DFT results

According to r2SCAN, a neutral Zn-site vacancy in RhZnSb (No. 216) (24-atom cell) has an average nearest-neighbor outward relaxation at the defect site of 0.052 angstrom and a greatest distance moved by any host atom of 0.052 angstrom. According to r2SCAN, Zn on the Al site in Cu2TlAlSe4 (No. 82) (1 in 4) has a unit-cell edge length a of 5.717 angstrom, a c-axis length of 11.53 angstrom, an average distance from the dopant site to its 4 nearest neighbors of 2.457 angstrom and a volume change per atom of -0.240 %. At the rVV10 level, La substituting for W in 2H-WS2 (P63/mmc) (1 in 8) (remark: doubtful: the moment doesn't fit the electron count, so bands are partly filled on this k-mesh) shows a total spin moment ms of the cell of 2.06 Bohr magnetons and a maximum spin magnetic moment on a single atom of 0.287 Bohr magnetons. At the HSE06 level, a neutral B-site vacancy (site 1 of 3) in Sr2H3B5O11 (No. 5) (42-atom cell, from the pure elements) shows an E_f of 11.49 eV. At the r2SCAN+D3(BJ)+SOC level, La4YIn5 (No. 123) (remark: doubtful: it includes the strain energy of another functional's geometry) shows a heat of formation of -0.65 eV per atom. At the r2SCAN+SOC level, a neutral Mg-on-Sr antisite (14-fold site) in Sr3Mg4Au4 (No. 71) (33-atom cell, from the pure elements) (remark: doubtful: it includes the strain energy of another functional's geometry) shows an E_f of 1.52 eV. At the HSE06 level, P on the Se site in RbFeSe2 (No. 15) (1 in 16) shows a unit-cell edge length a of 7.631 angstrom, a lattice parameter b of 12.38 angstrom, a c-axis length of 5.790 angstrom, an average distance from the dopant site to its 2 nearest neighbors of 2.286 angstrom and a volume change per atom of -0.217 %. At the PET-OMat-S (machine-learned potential) level, Ta3Ir (Pm-3n) shows a heat of formation of -0.48 eV per atom. According to PET-OMAD-S (machine-learned potential), Zr8N8TeSe3 (No. 44) has a bulk modulus K of 150 GPa. According to PBEsol, a neutral Ni-on-Si antisite in Ni6SiS2 (I4mm) (36-atom cell, from the pure elements) has an E_f of 2.32 eV. According to HSE06, a neutral Cl-site vacancy in CsCdCl2Br (No. 123) (40-atom cell, from the pure elements) (remark: doubtful: it includes the strain energy of another functional's geometry) has an E_f of 2.73 eV. According to SG4, BeCu2I4 (No. 121) (remark: doubtful: it includes the strain energy of another functional's geometry) has a heat of formation of -0.39 eV per atom. According to evGW0@r2SCAN, lithium thioantimonate (No. 121) has a computed largest energy gap near the Fermi level of 4.389 eV and a computed energy of the lowest unoccupied state relative to the highest occupied state of 4.389 eV. According to vdW-DF3-opt1, a (100) film of Pd2In3 (about 11 Å thick, with Tl for the outermost In) has an electronic DOS in a window of about ±0.2 eV centered on the Fermi energy of 0.372 states/eV per atom. According to HISS, the (11-20) surface of La2LuScO6 (P-6m2) (3.8 Å film) has a computed lowest direct band-gap energy E_dir of 5.047 eV. According to PBEsol, a neutral N vacancy (site 4 of 5) in Ti3Cr3CN5 (P3m1) (48-atom cell, from the pure elements) (remark: not the ground state; doubtful) has an E_f of 0.35 eV.